DFT results

formula  case  theory  remark  desorption energy of the gas-phase product [eV]
amorphous SiO2 surface bearing 4.1 Si-CH3 groups per square nanometer  etch step (*O)3Si(CH3) + HF(g) + HF(g) → (*O)2SiF(CH3) + *OH + HF(g) (HF breaking the Si-O back bond, with a second HF as the proton's relay), at the Si that starts bonded to O at 1.62, O at 1.64, O at 1.67 and C at 1.85 Å, whose 1.62 Å bond breaks, 1.45 nm² cell  HSE06-D3(BJ)//r²SCAN+rVV10 with a CCSD(T) cluster correction  not checked against measurements; a better way to the gas may need less; may include the release of crowding strain; one patch of a glass that a learned potential made; one site of one small amorphous model  0.32